DFT results

| Crystal | Symmetry | Method | Remark | Log moment slope with log volume | Hydrostatic bulk modulus [GPa] | observed |
|---|---|---|---|---|---|---|
| MgCu4Sn-type PrMgNi$_{4}$ | - | r²SCAN | 4f moments left out | 2.58 | 123 | - |
| YbFe$_{2}$Al$_{10}$ | Cmcm, orthorhombic | r²SCAN | - | 7.84 | 97.8 | - |
| Sm2RuGe2 | C2/m | r²SCAN | 4f moments left out | -1.90 | 92.8 | - |
| TiAu$_{2}$Zn | P4/mmm, tetragonal | r²SCAN | - | 0.86 | 141 | - |
| Mn$_{2}$FeZn | P4mm, tetragonal | r²SCAN | - | 0.76 | 86.4 | - |
| Mn$_{5}$Co$_{6}$As | Immm, orthorhombic | r²SCAN | - | 0.22 | 204 | - |
| ScMn$_{6}$Al$_{6}$ | Imm2, orthorhombic | r²SCAN | - | 1.12 | 90.9 | - |
| CrS$_{2}$ | Fd$\bar{3}$m, cubic | r²SCAN | - | 0.71 | 49.3 | - |
| Ni2Pd2Cu | Cmmm | r²SCAN | - | 0.62 | 182 | - |
| Ba$_{7}$AgSb$_{2}$O$_{2}$ | I4/mmm, tetragonal | r2SCAN+rVV10 | - | -0.02 | 36.5 | - |
| TlFe$_{3}$Te$_{3}$ | P2$_{1}$/m, monoclinic | r²SCAN | - | 0.20 | 29.5 | - |
| La$_{9}$InSn$_{2}$ | P4/mmm, tetragonal | r²SCAN | - | 9.51 | 40.9 | - |
| La$_{12}$Co$_{6}$Sn | Im$\bar{3}$, cubic | r²SCAN | - | 3.52 | 38.6 | - |
| MnFe$_{2}$ | C2/m, monoclinic | r²SCAN | - | 0.89 | 110 | - |
| CeFe₄Al₈ intermetallic | I4/mmm, No. 139 | r²SCAN | - | 1.80 | 112 | - |
| Fe$_{2}$IrPt | I4/mmm, tetragonal | r²SCAN | - | 0.54 | 233 | - |
| Co$_{4}$AgGa$_{5}$ | P4/mmm, tetragonal | r²SCAN | - | 1.87 | 146 | - |
| NbVO$_{4}$ | C2/c, monoclinic | r2SCAN+U | - | 0.24 | 162 | - |
| Y$_{2}$NiPt$_{3}$Al$_{4}$ | P$\bar{4}$m2, tetragonal | r²SCAN | - | 3.63 | 131 | - |
| Mn$_{2}$Pd$_{3}$Cu | Pmmm, orthorhombic | r²SCAN | - | 0.37 | 149 | - |
| Nb6NiGa | Pm-3 | r²SCAN | - | 1.29 | 180 | - |
| MnFeAs$_{4}$ | P2/m, monoclinic | r²SCAN | - | 1.54 | 95.5 | - |
| HoCr$_{6}$Ge$_{6}$ | Amm2, orthorhombic | r²SCAN | 4f moments left out | 1.65 | 80.3 | - |
| SrCoAgP | P4/nmm, tetragonal | r²SCAN | - | 1.33 | 63.7 | - |
| Ni$_{2}$VGe | P2$_{1}$/m, monoclinic | r²SCAN | - | 3.88 | 150 | - |
| NiRh$_{3}$Pt$_{4}$ | I4/mmm, tetragonal | r²SCAN | - | 3.29 | 250 | - |
| Fe$_{3}$Ni$_{3}$Pd$_{2}$ | Pmmm, orthorhombic | r²SCAN | - | 0.54 | 186 | - |
| NiRhO4 | I41md | r2SCAN+U | - | 2.42 | 202 | - |
| ScCr$_{2}$Ga$_{4}$ | I4/mmm, tetragonal | r²SCAN | - | 1.07 | 88.3 | - |
| Sc4SnBiN | Cmcm | r²SCAN | - | 0.50 | 86.0 | - |
| Ti | Cmcm, orthorhombic | r²SCAN | - | 9.16 | 98.4 | Ti (P63/mmc): bulk modulus 105.1 GPa (300 K) |
| Ga$_{2}$VO$_{4}$ | Imma, orthorhombic | r2SCAN+U | - | 0.16 | 198 | - |